First-principles data

With DFT (r2SCAN), we obtain for F-43m 3C-SiC with 0.926% Ga occupancy of the C site (4.5×10²⁰ cm⁻³) (periodic array of neutral dopants, at the undoped r2SCAN lattice, no spin-orbit coupling) (remark: not checked against measurements) a theoretical change in the gap between the host-like VBM and CBM on doping of 0.083 eV. With rev-vdW-DF2 on r2SCAN+rVV10 geometries, we obtain for one triplet O2 molecule in SiO2 (amorphous) (at one cell's bottleneck, in a ring of 8 Si and 8 O atoms, centred 2.06 Å from the nearest atom of the undisturbed glass, closest contact O to O 2.56 Å) (remark: not checked against measurements; a learned potential made the glass; the search can miss sites where the gas takes an electron or reacts) a permeation energy barrier ΔE_perm (top of the easiest pathway through the glass, with the free gas as zero) of 0.80 eV and a percolation barrier for diffusion through the glass, measured from the deepest site of 1.07 eV.